DFT results

Pt2Al (Pnma) was studied in r2SCAN meta-GGA, where its density of states within about 0.4 eV of the Fermi level equals 0.348 states/eV per atom.
NbO2 (C2/m) was studied in EV93, where its density of states within about 0.4 eV of the Fermi level equals 0.279 states/eV per atom.
SrCaPd2CuGe3 (P1) (+2% strain applied along the [001] axis) was studied in HSE06 hybrid DFT, where its density of states within about 0.4 eV of the Fermi level equals 0.418 states/eV per atom, its energy relative to the unstrained cell equals 1.777 meV/atom and its uniaxial stress, positive in tension equals 1.131 GPa.
Sc6Ru3Au2 (Immm) was studied in r2SCAN+SOC, where its density of states within about 0.4 eV of the Fermi level equals 0.478 states/eV per atom.
La6Sn3O2 (I4/mmm) ((001) in-plane biaxial strain of +2.4%) was studied in DFT (PBEsol), where its density of states within about 0.4 eV of the Fermi level equals 0.590 states/eV per atom, its energy relative to the unstrained cell equals 11.77 meV/atom and its mean in-plane stress, positive in tension equals 2.682 GPa.
Within BEEF-vdW, Ir2Ni12CuAg (Cmmm) is found to have a density of states within about 0.4 eV of the Fermi level of 1.430 states/eV per atom, a spin polarisation near the Fermi level of -45.19 % and a largest spin moment on one atom of 0.655 μB.
CoPt2Ni8 (C2/m) (+1% biaxial strain in the (010) plane) was studied in HSE06 hybrid DFT, where its density of states within about 0.4 eV of the Fermi level equals 0.341 states/eV per atom, its spin polarisation near the Fermi level equals -36.31 % and its largest spin moment on one atom equals 2.168 μB.
MnCo2Ni9 (I4/mmm) (I4/mmm configuration, 56% heteroatomic pairs) was studied in r2SCAN meta-GGA, where its density of states within about 0.4 eV of the Fermi level equals 0.863 states/eV per atom, its spin polarisation near the Fermi level equals -67.95 %, its largest spin moment on one atom equals 3.633 μB and its energy relative to the P4/mmm order equals -1.656 meV/atom.
Within HSE06 hybrid DFT, Y2Au2ZnHg2 (P1) (remark: doubtful: a label or description may not fit the structure that was computed) is found to have a density of states within about 0.4 eV of the Fermi level of 0.396 states/eV per atom.
Within SOGGA, RhNiPt2Al4 (Imm2) is found to have a density of states within about 0.4 eV of the Fermi level of 0.428 states/eV per atom.
Within r2SCAN meta-GGA, AgPb2As3 (Cc) is found to have a density of states within about 0.4 eV of the Fermi level of 0.216 states/eV per atom.
Within DFT (PBEsol), TaMoSi2C4 (P3m1) (P3m1 configuration, 10% heteroatomic pairs) is found to have a density of states within about 0.4 eV of the Fermi level of 0.381 states/eV per atom and an energy relative to the P3m1 order with 20% unlike pairs of 13.94 meV/atom.